compound & case & theory & remark & a$_{iso}$(¹¹⁵In) [MHz] & principal value of A(¹¹⁵In) with the smallest magnitude [MHz] & A$_{mid}$(¹¹⁵In) (hyperfine principal value of intermediate magnitude) [MHz] & ¹¹⁵In hyperfine interaction along the principal axis of strongest coupling [MHz] \\
\hline
amorphous In-Ga-Zn oxide (In:Ga:Zn = 1:3:6) & In atom (neighbours O at 2.10, 2.11, 2.13, 2.21 and 2.29 Å; nearest metal Zn at 3.19 Å; 4.59 Å from the defect) at an O vacancy holding one H (charge 0; as H on metal; the missing O was bonded to 1 Ga and 3 Zn; nearest metals Zn at 1.5 Å, Zn at 1.9 Å, Zn at 2.3 Å, Ga at 2.5 Å and In at 3.6 Å) & r2SCAN & not checked against measurements; a learned potential made the glass; it may ionize in a larger cell; this method's Ga and In couplings were 30 to 70% too small in two measured radicals; the isotropic part lacks core polarization; this form is never the stable one in HSE06 & 197 & 192 & 192 & 206 \\
a-In–Ga–Zn–O with cation ratio In:Ga:Zn = 4:1:1 & In atom (neighbours O at 2.12, 2.13, 2.14, 2.14 and 2.15 Å; H at 2.07 Å; nearest metal Zn at 2.92 Å; 2.07 Å from the defect) at an O vacancy holding one H (charge 0; as H on metal; the missing O was bonded to 3 In; nearest metals Ga at 2.0 Å, In at 2.3 Å, In at 2.3 Å, In at 2.6 Å and In at 3.7 Å) & LAK on r2SCAN geometries & not checked against measurements; a learned potential made the glass; the structure isn't a minimum in HSE06; it may ionize in a larger cell; the isotropic part lacks core polarization; this form is never the stable one in HSE06 & 117 & 102 & 104 & 145 \\
a-In–Ga–Zn–O with cation ratio In:Ga:Zn = 1:1:4 & In atom (neighbours O at 2.04, 2.06, 2.08 and 2.08 Å; nearest metal Zn at 3.10 Å; 4.53 Å from the defect) at an O vacancy holding one H (charge 0; as H on metal; the missing O was bonded to 1 Ga and 2 Zn; nearest metals Ga at 1.9 Å, Zn at 2.0 Å, Zn at 2.3 Å, In at 2.8 Å and Zn at 3.5 Å) & HSE06 on r2SCAN geometries & not checked against measurements; a learned potential made the glass; it may ionize in a larger cell; this method's Ga and In couplings were 30 to 70% too small in two measured radicals; the isotropic part lacks core polarization; this form is never the stable one in HSE06 & 44.9 & 43.3 & 45.5 & 46.0 \\
amorphous In-Zn mixed oxide with a molar In-to-Zn ratio of 5:1 & In atom (neighbours O at 2.10, 2.15, 2.16 and 2.23 Å; H at 1.86 Å; nearest metal Zn at 3.10 Å; 1.86 Å from the defect) at an O vacancy holding one H (charge 0; as H on metal; the missing O was bonded to 3 In; nearest metals In at 2.1 Å, In at 2.1 Å, In at 2.2 Å, In at 3.1 Å and Zn at 3.5 Å) & LAK on r2SCAN geometries & not checked against measurements; a learned potential made the glass; the structure isn't a minimum in HSE06; it may ionize in a larger cell; the isotropic part lacks core polarization; this form is never the stable one in HSE06 & 217 & 206 & 206 & 240 \\